First-principles data

gas-phase ion-pair formation e⁻ + Si(iPr)Cl3 → SiCl3⁻ + iPr⁺ + e⁻; PBE0-D3(BJ)//ωB97X-D3(BJ) (remark: not checked against measurements); 0 K thermochemical threshold energy 8.12 eV
dissociative electron attachment to gas-phase CHCl₂Br yielding Cl⁻ and CHClBr; ωB97M-V//ωB97X-D3(BJ) (remark: not checked against measurements); 0 K thermochemical threshold energy -0.40 eV
fragmentation of a free AgH molecule into Ag⁺ + H⁻ by inelastic electron scattering; CCSD(T)//ωB97X-D3(BJ) (remark: not checked against measurements); 0 K thermochemical threshold energy 9.13 eV
the gas-phase dissociative ionization e⁻ + Si(vinyl)Cl → Si(vinyl)⁺ + Cl + 2 e⁻; PBE0-D3(BJ)//ωB97X-D3(BJ) (remark: not checked against measurements); 0 K thermochemical threshold energy 11.32 eV
gas-phase dissociative electron attachment e⁻ + nHexNH2 → CH3CH2CH2CH2CH2CHNH2 + H⁻, parent molecule: hexylamine; r2SCAN-D4//ωB97X-D3(BJ) (remark: not checked against measurements); 0 K thermochemical threshold energy 2.97 eV
electron-induced dipolar dissociation of gaseous CoF(CO)₂ into F⁻ and Co(CO)₂⁺; CCSD(T)//ωB97X-D3(BJ) (remark: not checked against measurements); 0 K thermochemical threshold energy 8.30 eV
dissociative electron attachment to gas-phase PF₂Br yielding Br⁻ and PF₂; B2GP-PLYP-D3(BJ)//ωB97X-D3(BJ) (remark: not checked against measurements); 0 K thermochemical threshold energy -0.35 eV
electron-induced dipolar dissociation of gaseous ZnHF into H⁻ and ZnF⁺; CCSD(T)//ωB97X-D3(BJ) (remark: not checked against measurements); 0 K thermochemical threshold energy 12.10 eV
the gas-phase dissociative electron attachment e⁻ + GaHEt2 → GaEt2⁻ + H; PBE0-D3(BJ)//ωB97X-D3(BJ) (remark: not checked against measurements); 0 K thermochemical threshold energy 2.30 eV
the gas-phase ion-pair formation e⁻ + Ge(allyl)Cl3 → GeCl3⁻ + allyl⁺ + e⁻; PBE0-D3(BJ)//ωB97X-D3(BJ) (remark: not checked against measurements); 0 K thermochemical threshold energy 6.99 eV
electron-impact ion-pair formation from gas-phase MoH(CO)₂ producing MoH(CO)⁻ and CO⁺; ωB97M-V//ωB97X-D3(BJ) (remark: not checked against measurements; a ground state's spin is unsure); 0 K thermochemical threshold energy 14.81 eV
H⁺ fragment ion production via e⁻ + PHBr₂ → PBr₂ + H⁺ + 2e⁻ in the gas phase; ωB97M-V//ωB97X-D3(BJ) (remark: not checked against measurements); 0 K thermochemical threshold energy 16.52 eV
electron-induced dipolar dissociation of gaseous TaHF₃ into H⁻ and TaF₃⁺; CCSD(T)//ωB97X-D3(BJ) (remark: not checked against measurements); 0 K thermochemical threshold energy 10.06 eV
gas-phase dissociative electron attachment e⁻ + SiMe4 → SiMe3 + CH3⁻; PBE0-D3(BJ)//ωB97X-D3(BJ) (remark: not checked against measurements); 0 K thermochemical threshold energy 3.86 eV
Cl atom elimination from ZnHCl upon gas-phase electron capture to leave the ZnH⁻ anion; r2SCAN-D4//ωB97X-D3(BJ) (remark: not checked against measurements); 0 K thermochemical threshold energy 3.87 eV
gas-phase dissociative electron attachment e⁻ + WCl5(NHMe2) → WCl4(NHMe2)⁻ + Cl; r2SCAN-D4//ωB97X-D3(BJ) (remark: not checked against measurements); 0 K thermochemical threshold energy 1.07 eV
gas-phase dissociative electron attachment e⁻ + SiF2(NEtMe) → SiF(NEtMe) + F⁻; PBE0-D3(BJ)//ωB97X-D3(BJ) (remark: not checked against measurements); 0 K thermochemical threshold energy 1.26 eV
gas-phase dissociative ionization e⁻ + CuCp(PH3) → Cu(PH3)⁺ + Cp + 2 e⁻; PBE0-D3(BJ)//ωB97X-D3(BJ) (remark: not checked against measurements); 0 K thermochemical threshold energy 9.36 eV
CO⁺ + Ru(PF₃) + 2e⁻ fragmentation channel of gas-phase Ru(CO)(PF₃) under electron impact; PBE0-D3(BJ)//ωB97X-D3(BJ) (remark: not checked against measurements; a ground state's spin is unsure); 0 K thermochemical threshold energy 15.90 eV
H atom elimination from AsH(CF₃) upon gas-phase electron capture to leave the As(CF₃)⁻ anion; CCSD(T)//ωB97X-D3(BJ) (remark: not checked against measurements); 0 K thermochemical threshold energy 1.17 eV
gas-phase electron-impact dissociative ionization e + Ru(CO)₄ → Ru(CO)₃⁺ + CO + 2e; r2SCAN-D4//ωB97X-D3(BJ) (remark: not checked against measurements); 0 K thermochemical threshold energy 9.58 eV
gas-phase dissociative ionization e⁻ + Ru(cod) → Ru⁺ + cod + 2 e⁻, cod: 1,5-cyclooctadiene; B2GP-PLYP-D3(BJ)//ωB97X-D3(BJ) (remark: not checked against measurements; an atom's spin-orbit lowering may be too small); 0 K thermochemical threshold energy 10.58 eV
gas-phase dissociative ionization e⁻ + SiH2MeCl → SiH2Me⁺ + Cl + 2 e⁻; ωB97M-V//ωB97X-D3(BJ) (remark: not checked against measurements); 0 K thermochemical threshold energy 12.08 eV
gas-phase dissociative electron attachment e⁻ + HfCp(OH)3 → HfCp(OH)2⁻ + OH; ωB97M-V//ωB97X-D3(BJ) (remark: not checked against measurements); 0 K thermochemical threshold energy 5.32 eV
gas-phase dissociative ionization e⁻ + ZrMe(OMe) → ZrMe + OCH3⁺ (rearranged) + 2 e⁻; B2GP-PLYP-D3(BJ)//ωB97X-D3(BJ) (remark: not checked against measurements; a ground state's spin is unsure; spin-contaminated); 0 K thermochemical threshold energy 12.27 eV
the gas-phase dissociative electron attachment e⁻ + AsBr2 → AsBr + Br⁻; CCSD(T)//ωB97X-D3(BJ) (remark: not checked against measurements); 0 K thermochemical threshold energy -0.77 eV
NCO⁺ + Se(NCO) + 2e⁻ fragmentation channel of gas-phase Se(NCO)₂ under electron impact; B2GP-PLYP-D3(BJ)//ωB97X-D3(BJ) (remark: not checked against measurements); 0 K thermochemical threshold energy 14.26 eV
CO⁺ + Ru(CO)₂(N₂) + 2e⁻ fragmentation channel of gas-phase Ru(CO)₃(N₂) under electron impact; B2GP-PLYP-D3(BJ)//ωB97X-D3(BJ) (remark: not checked against measurements); 0 K thermochemical threshold energy 15.80 eV
gas-phase dissociative electron attachment e⁻ + Bi(OMe)3 → Bi(OMe)2⁻ + OCH3; CCSD(T)//ωB97X-D3(BJ) (remark: not checked against measurements); 0 K thermochemical threshold energy 1.33 eV
Cl atom elimination from CFCl₂ upon gas-phase electron capture to leave the CFCl⁻ anion; r2SCAN-D4//ωB97X-D3(BJ) (remark: not checked against measurements); 0 K thermochemical threshold energy 1.57 eV
the gas-phase dissociative ionization e⁻ + EtC≡CEt → CH3CH2CCCH2⁺ + CH3 + 2 e⁻, parent molecule: 3-hexyne; PBE0-D3(BJ)//ωB97X-D3(BJ); 0 K thermochemical threshold energy 10.90 eV
gas-phase dissociative ionization e⁻ + Ga(CH2Ph)Cl2 → Ga(CH2Ph)Cl⁺ + Cl + 2 e⁻; B2GP-PLYP-D3(BJ)//ωB97X-D3(BJ) (remark: not checked against measurements); 0 K thermochemical threshold energy 10.99 eV